Simulation summary

1. Mn5Si3-type Si₃Y₅: r2SCAN meta-GGA Y 4d electron count per atom (filled states) 2.0, centre of gravity of the occupied Y 4d states with respect to the Fermi energy -1.87 eV, Si 3p electron count per atom (filled states) 3.2, centre of gravity of the occupied Si 3p states with respect to the Fermi energy -2.10 eV
2. AsCaPt (P6̄m2, No. 187): r2SCAN meta-GGA Pt–As nearest-neighbor distance 2.43 Å, Ca–As nearest-neighbor distance 3.18 Å, Ca–Pt nearest-neighbor distance 3.20 Å
3. AlCoFe₂ (Immm, No. 71): r2SCAN meta-GGA real part of the relative permittivity at 633 nm -0.47, optical dielectric constant (imaginary part, 633 nm) 16
4. RhTaTi₃ (C2/m, No. 12): r2SCAN meta-GGA Vzz at the Ta nucleus 18.7 ×10²¹ V/m², asymmetry parameter of the electric field gradient at Ta 0.20, abs(CQ) for Ta 1431 MHz, highest Ta NQR frequency 305 MHz, Vzz at the Rh nucleus -3.53 ×10²¹ V/m², asymmetry parameter of the electric field gradient at Rh 0.97
5. Zr3NiSi2 (Pnma): r2SCAN meta-GGA ε″ (interband, 0.5 eV) 58, ε″ (interband, 0.75 eV) 40, ε″ (interband, 1 eV) 34, ε″ (interband, 1.25 eV) 31, ε″ (interband, 1.5 eV) 24, ε″ (interband, 2 eV) 19
6. Tl2InPaTe4 (P2/m): r2SCAN+rVV10 (ρλ)_max (worst transport axis) 202 ×10⁻¹⁶ Ω m²
7. InSb₂Ti₅ (I4/mcm, No. 140): r2SCAN meta-GGA orbital-resolved DOS at EF for Ti 3d (eV⁻¹ per Ti atom) 1.00, orbital-resolved DOS at EF for In 5s (eV⁻¹ per In atom) 0.003, orbital-resolved DOS at EF for In 5p (eV⁻¹ per In atom) 0.11, orbital-resolved DOS at EF for Sb 5s (eV⁻¹ per Sb atom) 0.006, orbital-resolved DOS at EF for Sb 5p (eV⁻¹ per Sb atom) 0.044
8. Pt6AlGe (I-42m): r2SCAN meta-GGA ε″ (interband, 3 eV) 18, ε″ (interband, 5 eV) 7.9
9. HfNi₄Sn (F4̄3m, No. 216): r2SCAN meta-GGA (remark: metallic, and in good metals electrons carry most of the heat) B/G 2.40, longitudinal sound velocity 5.15 km/s, shear wave velocity 2.66 km/s, average sound velocity 2.98 km/s, Debye temp. 374 K, lower limit of lattice thermal conductivity 1.0 W/m-K
10. MgV₄O₁₀·4H₂O (P1̄, No. 2): r2SCAN+U band gap pressure coefficient -6.8 meV/GPa, theoretical band gap volume deformation potential 0.25 eV, theoretical hydrostatic deformation potential of the lowest direct gap (dE/d ln V) 0.16 eV, volume scaling exponent of the magnetic moment 0.04, K 37.0 GPa
11. Al₃Ca₂Pt (R3̄m, No. 166): r2SCAN meta-GGA (ρλ)_max (worst transport axis) 15.0 ×10⁻¹⁶ Ω m²
12. iron (R3̄m, No. 166): r2SCAN meta-GGA mass density 7.63 g/cc; vs expt.: Fe (α, bcc, Im-3m): density 7.85 g/cm³ (293 K)
13. Mg9InGa2 (P4/mmm): r2SCAN meta-GGA width of the photon-energy range with hyperbolic dispersion 0.00 eV, mean interband ε″ (800–2500 nm) 41
14. K3Ti8O17 (Cm): r2SCAN+U shifted to the HSE06 gap theoretical absorption threshold measured from the band-gap energy 0.21 eV, photon energy at which the direct absorption coefficient reaches 10 μm⁻¹ 1.83 eV, maximum theoretical PV efficiency for a 0.5-micrometer-thick absorber (direct absorption only) 25.2 %
15. sodium cobalt phosphate (P2₁/c, No. 14): r2SCAN+U electron mass 7° off the a-axis 8.9 m_0, effective mass of electrons at an angle of 7° to the normal of the ab plane 14 m_0, electron effective mass along b 26 m_0
16. Cl₈Cu₂RbSn (P1̄, No. 2): r2SCAN+rVV10 energy separation to the next valence band of the same spin 0.26 eV
17. Sn₅Y (Pmmn, No. 59), Mössbauer signal from 119Sn nuclei: r2SCAN meta-GGA average Mössbauer isomer shift (IS) referenced to CaSnO₃ or SnO₂ 2.52 mm/s
18. CuNiP2O7 (P-1): r2SCAN+U convex hull distance ΔE_hull 0.0 meV per atom, mass density 4.20 g/cc
19. La₂Mn₂O₇Sr (I4mm, No. 107): r2SCAN+U bare plasma frequency ωpl 2.39 eV, vF,rms 6.58 ×10⁵ m/s, resistivity–mean free path product (ρλ) 59.3 ×10⁻¹⁶ Ω m², plasma frequency along the direction where it is lowest 0.20 eV, maximum plasma frequency 2.93 eV, electrical resistivity times electron mean free path (ρ·λ) for transport along the best axis 39.6 ×10⁻¹⁶ Ω m²
20. ordered Ba₀.₄Ca₀.₆AlSi (P6̄m2, No. 187): r2SCAN meta-GGA average Bader charge of Ba 1.15 e, average Bader charge of Ca 1.36 e, average Bader charge of Al 1.16 e, average Bader charge of Si -2.44 e
21. C₈H₄O₆U (C2/c, No. 15): r2SCAN+rVV10 convex hull distance ΔE_hull 166 meV per atom, E_coh 5.94 eV per atom, mass density 3.34 g/cc, DFT+SOC formation energy -0.988 eV per atom
22. CaCl₆InNp (P3̄1c, No. 163): r2SCAN+rVV10 convex hull distance ΔE_hull 85 meV per atom, E_coh 4.16 eV per atom, mass density 3.51 g/cc, DFT+SOC formation energy -2.173 eV per atom
23. Ca4P (Pm-3m): r2SCAN+rVV10 spontaneous magnetization 0.066 T, spin polarisation P(EF) -76 %
24. PdPt₆Zn₅ (Immm, No. 71): r2SCAN meta-GGA reflectivity at 450 nm 55 %, reflectivity at 550 nm 60 %, reflectivity at 633 nm 59 %, reflectivity at 650 nm 59 %